Computed values

CdZn2Se3 (space group Imm2) | LDA | average volume per atom 23.4 Å³/atom
LiSnAs (space group R-3m) | LDA | incompressibility 47 GPa
ordered Zr<sub>1.5</sub>Ti<sub>1.5</sub>Te<sub>2</sub> (space group #38), ε = +2% along [100], all other strain components zero | r2SCAN+D3(BJ) (remark: without LO-TO splitting) | highest optical phonon frequency at Γ 248 cm-1
AlLaSn (space group #129) | MACE-MPA-0 (machine-learned potential) | elastic stiffness c44 7.18 GPa | ν (Hill average) 0.412 | longitudinal sound velocity v<sub>l</sub> (polycrystalline) 3.407 km/s | isotropic aggregate V<sub>S</sub> 1.319 km/s | Debye temperature (elastic) 148.5 K
ordered In<sub>0.8</sub>Al<sub>0.2</sub>P<sub>0.2</sub>As<sub>0.8</sub> (space group #44), external pressure of 4.5 GPa | HSE06 | calculated direct band gap 1.328 eV
TiNb<sub>2</sub>CN<sub>2</sub> (space group #164) | PBEsol (remark: without LO-TO splitting) | highest optical phonon frequency at Γ 657 cm-1
Au<sub>3</sub>In (space group #123) | PET-OMAD-S (machine-learned potential) | formation enthalpy -0.10 eV/atom
Y2CN2O2 (space group P-3m1), -3% biaxial strain in the (0001) plane | r2SCAN | lowest optical-branch frequency at the BZ center (negative for an imaginary mode) 117.2 cm-1 | isotropic average of the lattice thermal conductivity tensor at 300 K 12.91 W/mK | lattice contribution to the thermal conductivity normal to the c axis at 300 K 15.20 W/mK | phonon thermal conductivity along the c-axis at 300 K 8.336 W/mK | lattice thermal conductivity (κ<sub>xx</sub> + κ<sub>yy</sub> + κ<sub>zz</sub>)/3 at 300 K with one isotope per element 12.91 W/mK
TiPd<sub>2</sub> (space group #139), uniaxially strained by +2% along [100] | LAK | density of states within about 0.2 eV of the Fermi energy 0.545 states/eV per atom | mean Fermi velocity ⟨v<sub>F</sub>⟩ 3.489 10⁵ m/s | applied uniaxial stress (σ > 0 for tension) -1.091 GPa
Ti<sub>4</sub>ZrN<sub>4</sub> (space group #87), -1.5% isotropic strain within the (001) plane | r2SCAN | average volume per atom 10.8 Å³/atom
GdHAt2 (space group P63/mmc) | rVV10 | formation enthalpy -1.18 eV/atom
CaMn2Sb2 (space group P21/m) | PET-OMat-S (machine-learned potential) (remark: doubtful: it relaxed to a cell whose proportions differ from the given one's by over 8%; without LO-TO splitting) | highest optical phonon frequency at Γ 224 cm-1